Simulation summary

TaMoSSe$_{3}$ [P3m1, trigonal], phosphorus substitutional on selenium (P$_{\mathrm{Se}}$) (site 2 of 3), 8.33% P / r²SCAN+D3(BJ) / density of states within about 0.4 eV of the Fermi level: 0.341 states/eV per atom
omega-tungsten diboride, oxygen substitutional on boron (O$_{\mathrm{B}}$) (site 3 of 3), 12.5% O / WC / density of states within about 0.4 eV of the Fermi level: 0.342 states/eV per atom
SnGe$_{3}$ [P3m1, trigonal] / DFT-r2SCAN / density of states within about 0.4 eV of the Fermi level: 0.076 states/eV per atom
Zr$_{2}$SeTe$_{3}$ [P3m1, trigonal], neutral tellurium-site vacancy (V$_{\mathrm{Te}}$) (site 1 of 3), 24-atom cell / PBE+D3(BJ) / density of states within about 0.4 eV of the Fermi level: 0.507 states/eV per atom
Hf4Zr4C3N5 [P1], neutral Zr vacancy (site 2 of 4), 32-atom cell / r²SCAN+D3(BJ) / density of states within about 0.4 eV of the Fermi level: 0.196 states/eV per atom
NbMo2CN2 [P3m1] / DFT (LDA) / density of states within about 0.4 eV of the Fermi level: 0.309 states/eV per atom
Ti$_{2}$AlC MAX phase / DFT-PBE / density of states within about 0.4 eV of the Fermi level: 0.405 states/eV per atom
ScAuSi [P$\bar{6}$m2, hexagonal] / DFT-PBEsol / density of states within about 0.4 eV of the Fermi level: 0.370 states/eV per atom
SnSi$_{3}$ [C2, monoclinic], neutral tin self-interstitial (Sn$_{\mathrm{i}}$), 32-atom cell / DFT-PBE / density of states within about 0.4 eV of the Fermi level: 0.255 states/eV per atom
InGaAl2Sb4 [P222] / DFT-PBEsol / density of states within about 0.4 eV of the Fermi level: 0.385 states/eV per atom
BaSr$_{3}$ [Fm$\bar{3}$m, cubic] / DFT-PBEsol / density of states within about 0.4 eV of the Fermi level: 1.366 states/eV per atom
MnP-type platinum silicide, under -2% of biaxial strain in the (001) plane / DFT-r2SCAN / density of states within about 0.4 eV of the Fermi level: 0.233 states/eV per atom
HfTaNbC3 [I4mm], Ti substituting for Nb, 1 in 5 / DFT-PBE / density of states within about 0.4 eV of the Fermi level: 0.309 states/eV per atom
BaSrTiMnO6 [Pmmm] / DFT-PBE (remark: doubtful) / density of states within about 0.4 eV of the Fermi level: 0.068 states/eV per atom / spin polarisation near the Fermi level: 73.36 %
Co$_{2}$HfSi$_{2}$ [I4/mmm, tetragonal], iron substitutional on cobalt (Fe$_{\mathrm{Co}}$), 25% Fe / DFT-PBE / density of states within about 0.4 eV of the Fermi level: 0.567 states/eV per atom
Hf$_{2}$Nb$_{2}$C$_{2}$PN [I4/mmm, tetragonal], neutral nitrogen-on-phosphorus antisite (N$_{\mathrm{P}}$), 32-atom cell / DFT-r2SCAN / density of states within about 0.4 eV of the Fermi level: 0.392 states/eV per atom
HfPt$_{2}$SeTe$_{5}$ [P3m1, trigonal], phosphorus substitutional on tellurium (P$_{\mathrm{Te}}$) (site 4 of 5), 1 in 20 / optB88-vdW / density of states within about 0.4 eV of the Fermi level: 0.304 states/eV per atom
SrPbZrNbO$_{6}$ [P2/m, monoclinic] / DFT-PBE / density of states within about 0.4 eV of the Fermi level: 0.281 states/eV per atom
HfZr$_{2}$TiSi$_{4}$ [Pm, monoclinic], tantalum substitutional on zirconium (Ta$_{\mathrm{Zr}}$) (site 1 of 2), 12.5% Ta / DFT-r2SCAN / density of states within about 0.4 eV of the Fermi level: 0.313 states/eV per atom
SnSi$_{5}$C$_{3}$Ge$_{3}$ [Cm, monoclinic] / PBE+D3 / density of states within about 0.4 eV of the Fermi level: 0.116 states/eV per atom
ZrTiCoSi$_{2}$ [I$\bar{4}$m2, tetragonal] / DFT-PBE / density of states within about 0.4 eV of the Fermi level: 0.783 states/eV per atom / spin polarisation near the Fermi level: 26.96 % / largest spin moment on one atom: 0.764 μB
AgAu4CuSn6 [R3] / optB88-vdW / density of states within about 0.4 eV of the Fermi level: 0.368 states/eV per atom
Ga$_{4}$Al$_{2}$N$_{5}$P [P3m1, trigonal], neutral aluminum-site vacancy (V$_{\mathrm{Al}}$) (next to 1 N), 36-atom cell / DFT-PBE / density of states within about 0.4 eV of the Fermi level: 0.056 states/eV per atom
Nb4N5 [I4/m] / DFT-PBE / density of states within about 0.4 eV of the Fermi level: 0.242 states/eV per atom
Hf2Zr2N3 [R3m], Nb substituting for Hf (6-fold site), 1 in 8 / DFT-r2SCAN / density of states within about 0.4 eV of the Fermi level: 0.442 states/eV per atom
Pt$_{3}$Fe [P4/mmm, tetragonal], neutral platinum-site vacancy (V$_{\mathrm{Pt}}$) (site 2 of 2), 32-atom cell / DFT-PBE / density of states within about 0.4 eV of the Fermi level: 0.973 states/eV per atom / net spin moment of the cell: 0.017 μB / largest spin moment on one atom: 3.348 μB
Fe$_{6}$Co$_{4}$NiPt [C2/m, monoclinic] / WC / density of states within about 0.4 eV of the Fermi level: 1.047 states/eV per atom / spin polarisation near the Fermi level: -47.80 % / largest spin moment on one atom: 2.646 μB
Hf$_{2}$S$_{2}$SeTe [P3m1, trigonal], zirconium substitutional on hafnium (Zr$_{\mathrm{Hf}}$) (6-fold site), 1 in 8 / rVV10 / density of states within about 0.4 eV of the Fermi level: 0.215 states/eV per atom
Nb4S5Te3 [Cm] / DFT (LDA) / density of states within about 0.4 eV of the Fermi level: 0.698 states/eV per atom
Nb2CS2, Sb substituting for S in a sheet, 12.5% Sb / DFT (LDA) / density of states within about 0.4 eV of the Fermi level: 0.296 states/eV per atom
CoNi$_{3}$Si$_{8}$ [Pmmm, orthorhombic] / MS2 / density of states within about 0.4 eV of the Fermi level: 0.166 states/eV per atom
Ta$_{6}$NiZn [Pm$\bar{3}$, cubic], magnesium substitutional on zinc (Mg$_{\mathrm{Zn}}$), 1 in 4 / optB88-vdW (remark: doubtful) / density of states within about 0.4 eV of the Fermi level: 1.055 states/eV per atom